Calculated properties

Tl2SiSeS2 (P-1)
functional: r2SCAN+rVV10
electron effective mass at 18° from [01−1]: 0.26 m₀
electron effective mass at 8° from [1−1−1]: 0.56 m₀
electron effective mass me* at 2° from a: 1.4 m₀

KYHP3O10 (P-1)
functional: DFT (r2SCAN)
stiffness matrix element C44: 24.5 GPa
stiffness matrix element C55: 27.2 GPa
stiffness matrix element C66: 35.2 GPa
stiffness matrix element C14: 6.8 GPa
stiffness matrix element C15: -4.6 GPa
stiffness matrix element C16: -6.1 GPa

FeRhSe4 (P21/c)
functional: DFT (r2SCAN)
Se–Se nearest-neighbor distance: 2.50 angstrom
closest Fe–Se contact distance: 2.51 angstrom
closest Rh–Se contact distance: 2.51 angstrom

KTl2OsCl8 (P2/m)
functional: r2SCAN+rVV10
E_hull: 91 meV atom⁻¹
cohesive energy per atom: 3.17 eV/atom
crystal density: 4.43 g/cm3
ΔEf with SOC: -1.084 eV/atom

Gd2Fe17N3 (R-3m)
functional: DFT (r2SCAN)
elastic shear modulus: 87.3 GPa
elastic modulus: 220 GPa
Poisson's ratio ν: 0.26
crystal density: 7.85 g/cm3
bulk modulus (K): 153 GPa
universal anisotropy: 0.06

Gd3Mg2Au3Al (Amm2)
functional: DFT (r2SCAN)
N(EF) with SOC: 0.60 per eV per atom

Bi(NO3)(SeO3) (C2/c)
functional: r2SCAN+rVV10
average volume of bismuth atoms by Bader partitioning: 17.3 Å^3
average volume of nitrogen atoms by Bader partitioning: 5.3 Å^3
average volume of selenium atoms by Bader partitioning: 15.4 Å^3
average volume of oxygen atoms by Bader partitioning: 13.8 Å^3

HgCd2Te3 (Cc)
functional: DFT (r2SCAN)
r2SCAN Eg w/o SOC: 0.64 eV